{"formula": "Sr2AuGa3", "sg": "P-6m2", "xc": "r²SCAN", "real permittivity ε′ at 633 nm": 7.0, "Im(ε) at 633 nm": 19}
{"formula": "SrMgIrGe2", "sg": "I-4m2", "xc": "r²SCAN", "real permittivity ε′ at 633 nm": 5.3, "Im(ε) at 633 nm": 11}
{"formula": "Er2ReB6", "sg": "Pbam", "xc": "r²SCAN", "real permittivity ε′ at 633 nm": 10, "Im(ε) at 633 nm": 12}
{"formula": "Au2GeIn", "sg": "R-3m", "xc": "r²SCAN", "real permittivity ε′ at 633 nm": -26, "Im(ε) at 633 nm": 20}
{"formula": "Ga6La2Ru", "sg": "Fm-3m", "xc": "r²SCAN", "real permittivity ε′ at 633 nm": 6.2, "Im(ε) at 633 nm": 22}
{"formula": "ErB2C2", "sg": "P4/mbm", "xc": "r²SCAN", "real permittivity ε′ at 633 nm": 0.66, "Im(ε) at 633 nm": 6.4}
{"formula": "Ca3Mg4Sc", "sg": "P4/mmm", "xc": "r²SCAN", "real permittivity ε′ at 633 nm": -5.5, "Im(ε) at 633 nm": 9.3}
{"formula": "Co2FeTi", "sg": "P4/mmm", "xc": "r²SCAN", "real permittivity ε′ at 633 nm": 12, "Im(ε) at 633 nm": 29}
{"formula": "Al3Y2Zn5", "sg": "Ibam", "xc": "r²SCAN", "real permittivity ε′ at 633 nm": 1.0, "Im(ε) at 633 nm": 19}
{"formula": "GaLa4Pd3", "sg": "Pmm2", "xc": "r²SCAN", "real permittivity ε′ at 633 nm": -2.5, "Im(ε) at 633 nm": 15}
{"formula": "Ca3YPt8", "sg": "R3m", "xc": "r²SCAN", "real permittivity ε′ at 633 nm": -2.3, "Im(ε) at 633 nm": 20}
{"formula": "Ca2SrZn6", "sg": "P6/mmm", "xc": "r²SCAN", "real permittivity ε′ at 633 nm": -14, "Im(ε) at 633 nm": 6.6}
{"formula": "Bi2CuPt7Sb2", "sg": "I4/mmm", "xc": "r²SCAN", "real permittivity ε′ at 633 nm": -11, "Im(ε) at 633 nm": 20}
{"formula": "CuLuRbTe3", "sg": "Cmcm", "xc": "r²SCAN+rVV10", "real permittivity ε′ at 633 nm": 4.2, "Im(ε) at 633 nm": 1.3}
{"formula": "CaPt2TiZn", "sg": "I-4m2", "xc": "r²SCAN", "real permittivity ε′ at 633 nm": 4.9, "Im(ε) at 633 nm": 16}
{"formula": "Ag4Zn2Al3", "sg": "C2/m", "xc": "r²SCAN", "real permittivity ε′ at 633 nm": -14, "Im(ε) at 633 nm": 28}
{"formula": "Pt7Sn3", "sg": "C2/m", "xc": "r²SCAN", "real permittivity ε′ at 633 nm": 1.8, "Im(ε) at 633 nm": 35}
{"formula": "CaMg5Ag2", "sg": "Immm", "xc": "r²SCAN", "real permittivity ε′ at 633 nm": -18, "Im(ε) at 633 nm": 10}
{"formula": "B2Ir5SiZn2", "sg": "P4/mbm", "xc": "r²SCAN", "real permittivity ε′ at 633 nm": 9.1, "Im(ε) at 633 nm": 18}
{"formula": "Ca2CuN2Rh", "sg": "Pmmm", "xc": "r²SCAN", "real permittivity ε′ at 633 nm": 2.9, "Im(ε) at 633 nm": 4.3}
{"formula": "Hg4SSeTe2", "sg": "I-42m", "xc": "r²SCAN+rVV10", "real permittivity ε′ at 633 nm": 9.5, "Im(ε) at 633 nm": 8.4}
{"formula": "LaCuZn2Ga", "sg": "Imm2", "xc": "r²SCAN", "real permittivity ε′ at 633 nm": -5.9, "Im(ε) at 633 nm": 17}
{"formula": "Nb6SbTe", "sg": "Pm-3", "xc": "r²SCAN", "real permittivity ε′ at 633 nm": 7.6, "Im(ε) at 633 nm": 36}
{"formula": "La2NiGa6", "sg": "Fm-3m", "xc": "r²SCAN", "real permittivity ε′ at 633 nm": 0.39, "Im(ε) at 633 nm": 26}